DFT results

| compound | system | theory | remark | E_def(surface) [eV] | adsorbate distortion energy [eV] | interaction energy between the distorted adsorbate and distorted surface [eV] | adsorption energy contribution from nonlocal vdW correlation [eV] | ΔE_ZPE on adsorption [eV] | highest harmonic wavenumber of the adsorbate [cm-1] |
|---|---|---|---|---|---|---|---|---|---|
| XeF2 adsorption complex on OH-covered amorphous Al2O3, with 7.2 OH groups/nm² | molecular adsorption, coverage 0.90 nm⁻² | r2SCAN+rVV10 | one small patch, and a learned potential made the glass; the surface is metastable, as it has a lower form; at best metastable, as a reacted form is lower in r2SCAN+rVV10 | 0.43 | 0.16 | -1.51 | -0.26 | 0.03 | 560 |